{"compound": "Si dangling bond (backed by two O and one Si) with added NH2 near the interface of SiO2 on Si(001) (model 2)", "system": "a-SiO2 side of interface 1, d = 0.9 Å", "method": "r2SCAN", "remark": "one site in one model; a nearby site is lower; a lower state of another sort isn't counted; the site was built around H, so may be tight; a lower structure may be missing; its depth differs with its charge; not checked against measurements", "NH2 binding energy (positive = bound) vs. the free radical, charge state 0 before and after [eV]": 4.36}
{"compound": "partially F-terminated AlN(0001) (three F to every four top Al atoms)", "system": "surface Al atom (bonded to F and 3 N; 1.7 Å below the adsorbate-free surface's top heavy atom; one of 3 alike) beside intact adsorbed aniline, adsorbate coverage of 1.00 per nm²", "method": "r2SCAN ΔSCF on r2SCAN+rVV10 geometries", "remark": "its lab check passed, but had no case like this; the slab has an unscreened polarization field; a bond of the surface opens", "ΔBE_final(Al 2p3/2) vs. substrate peak [eV]": 0.41}
{"compound": "wurtzite GaN", "space_group": "P63mc", "system": "Fe on Ga's site next to Li on Ga's site, charge -2, Cs symmetry", "method": "HSE06 at r2SCAN's lattice", "average distance between the defect Li atom and 4 neighboring N atoms [Å]": 2.040}
{"compound": "monoclinic HfO2", "system": "defect pair of W incorporated on the Hf sublattice and Si incorporated on the Hf sublattice, charge 0, spin 1, about C1 symmetry, nucleus: Si with 4 O at 1.65 to 1.72 Å, part of the defect, 3.65 Å from the atom with the most spin", "method": "r2SCAN on HSE06 geometries", "remark": "the isotropic part lacks core polarization", "isotropic hyperfine constant a(²⁹Si) [MHz]": -12.1, "b(²⁹Si) (A∥ = a + 2b) [MHz]": -0.60}
{"compound": "a-Al2O3 on monolayer WSe2", "system": "Al atom (bonded to 6 O at 1.81 to 2.08 Å; 2.0 Å from the defect's centre; 3.4 Å into the amorphous Al2O3 from the interface) at an O dangling bond (backed by one Al) (charge -1; 1.7 Å into the amorphous Al2O3 from the interface) in a stack", "method": "PBEsol ΔSCF on HSE06+D3(BJ) geometries", "remark": "atoms' shifts narrowly missed their lab check; one small model of the interface; includes a wider rearrangement of the stack; a bond of the stack has broken; the defect has rebonded away from its first site; the frozen core made Al's shifts 12% off in test molecules", "defect-induced shift in the Al 2p binding energy of the same atom [eV]": -0.23, "ΔE_B^initial(Al 2p) vs. the same atom without the defect [eV]": -0.17, "final-state component of the Al 2p CLS vs. the same atom in the defect-free cell [eV]": -0.06}
{"compound": "initially bare α-quartz SiO2(0001), closed by siloxane bridges, after replacing 2.8 O per nm² by S", "system": "1.44 nm² cell", "method": "r2SCAN+rVV10", "mean QTAIM (Bader) atomic charge in the starting surface, surface Si subsequently bonded to 1 added S [e]": 3.36, "mean atoms-in-molecules (AIM) Bader charge after the modification for surface Si having 1 added S in its coordination shell [e]": 3.23, "average backbond length to O before the modification for surface Si bound to 1 of the added S (intact backbonds only) [Å]": 1.611, "average backbond length to O after the modification for surface Si bound to 1 of the added S (intact backbonds only) [Å]": 1.620}
{"compound": "aqueous conversion of [Y(C4H5O6)(H2O)6]²⁺ (dodecahedral, singlet, ligand bound by 1 alcohol OH and 1 carboxyl O, protonated at alcohol O, carboxyl O and coordinated alcohol O) to [Y(C4H5O6)(H2O)5]²⁺ (dodecahedral, singlet, ligand bound by 2 alcohol OH and 1 carboxyl O, protonated at carboxyl O and coordinated alcohol O ×2)", "system": "balanced by liquid water; ligand, in any protonation state: L-tartrate", "method": "ωB97M-V/SMD//B3LYP-D4 with no outer waters", "remark": "not checked against measurements", "ΔG° at 25 °C [kJ/mol]": 11.7}
{"compound": "polar orthorhombic (Pca21) ZrO2 with Eu on 6.25% of the cation sites and compensating vacancies on 1.56% of the O sites", "system": "stress-free, one quasi-random Zr30Eu2O63 cell, single domain, axis 1 the long one and 3 along the polarization as counted from fluorite", "method": "PBEsol", "remark": "not checked against measurements", "C44 [GPa]": 70, "C55 [GPa]": 72, "C66 [GPa]": 105}
{"compound": "interstitially incorporated K in amorphous CaMgSi2O6", "system": "charge state 0, averaged over cells", "method": "DD-PBE0 on r2SCAN geometries", "remark": "not checked against measurements; a learned potential made the glass; charge or spin leaves the guest in some cells; an electronic state is unsure; a lower path may be missing", "migration energy barrier to a distance of 10 Å, referenced to the lowest site [eV]": 2.04}
{"compound": "amorphous Ga-Zn mixed oxide with a molar Ga-to-Zn ratio of 5:1", "system": "O atom (bonded to 3 Ga; 2.99 Å from the defect) at an O vacancy holding one H (charge +1; as H on metal; the missing O was bonded to 3 Ga and 1 Zn; nearest metals Ga at 1.7 Å, Ga at 2.1 Å, Ga at 2.3 Å, Zn at 2.8 Å and Ga at 3.5 Å)", "method": "HSE06 on r2SCAN geometries", "remark": "such values missed their lab check; a learned potential made the glass", "¹⁷O QCC (C_Q) [MHz]": 3.92}
{"compound": "OH/H-terminated Si(100)-(2×1) (one of each per dimer, all OH on the same side of the dimer row)", "system": "C atom (in a molecule with no bond to the surface; bonded to 2 H, N and C; one of 3 alike) of intact adsorbed NEt3, adsorbate coverage of 0.85 per nm²", "method": "r2SCAN on r2SCAN+rVV10 geometries", "remark": "the surface is metastable, as it has a lower form", "ground-state q_Bader(C) [e]": 0.38, "Bader charge on core-ionised C, counting the hole's positive charge [e]": -0.75, "increase in the adsorbate's Bader electron population with the core hole (an overestimate of the charge transfer)": 0.08, "full span of initial-state C 1s XPS shifts within the set of like atoms (highest − lowest) [eV]": 0.29}
{"compound": "amorphous In-Ga mixed oxide with a molar In-to-Ga ratio of 2:1", "system": "O atom (bonded to 3 In and 1 Ga; 3.22 Å from the defect) at an O vacancy (charge 0; the missing O was bonded to 2 In and 2 Ga; nearest metals In at 1.8 Å, Ga at 1.8 Å, In at 2.1 Å, Ga at 2.3 Å and Ga at 3.7 Å)", "method": "LAK on r2SCAN geometries", "remark": "such values missed their lab check; a learned potential made the glass", "¹⁷O QCC (C_Q) [MHz]": 2.08}
{"compound": "Si0.5Ge0.5(100)-(2×1), with one H on each dimer atom", "system": "surface Si atom (bonded to 3 Ge, and to Zr of the adsorbate; 0.2 Å above the adsorbate-free surface's top heavy atom) beside the adsorbed product of the step Si-H* + ZrCp(NMe2)3 → Si-Zr(C5H5)(NMe2)2* + HNMe2, coverage 0.82 per nm²", "method": "r2SCAN+rVV10", "remark": "one random arrangement of the alloy; the product may have lower forms", "shortest Si-Ge bond distance [Å]": 2.42, "longest Si–Ge bond [Å]": 2.47, "substrate–adsorbate bond distance d(Si–Zr) [Å]": 2.85}
{"compound": "a bilayer of WSiGeN4 (N-Si-N-W-N-Ge-N from the bottom) on MoSi2N4 in AbBcBbA CbBaBbC stacking", "system": "sites lettered from the bottom, anions in capitals, strained to a common lattice", "method": "r2SCAN+rVV10", "remark": "not checked against measurements", "computed E_g [eV]": 1.46}
{"compound": "step Al(CH3)2Cl* → Al(CH3)Cl* + CH3* on the (110) surface of NiAl, Al/Ni-terminated, precovered with 1.2 iPr-dad per nm²", "system": "1.64 nm² cell, iPr-dad: 1,4-diisopropyl-1,4-diazabutadiene", "method": "rev-vdW-DF2", "remark": "this method missed its lab check on clean surfaces' barriers", "reaction barrier measured from the adsorbed reactant [eV]": 0.45, "energy of the activated complex relative to the reactant in the gas phase [eV]": -0.93}
{"compound": "S-doped BP (F-43m, 6.25% of P sites substituted, 2.7×10²¹ cm⁻³)", "system": "neutral dopants on a regular lattice, r2SCAN cell of the dopant-free crystal, SOC off", "method": "HSE06 on r2SCAN geometries", "remark": "not checked against measurements", "ΔE_V on doping (host-core aligned) [eV]": -0.155, "Bloch character retained by the valence band edge [%]": 98, "S contribution to the valence band maximum [%]": 2.3, "ΔE_C on doping (host-core aligned) [eV]": -0.188, "spectral weight retained by the conduction band edge [%]": 97, "S character of the CBM [%]": 6.2}